formula & symmetry & system & theory & defect formation energy [eV] \\
\hline
RuRh2Ga3 & P4/mmm & neutral Ru-on-Rh antisite, 24-atom cell, from the pure elements & r²SCAN+rVV10 & 0.76 \\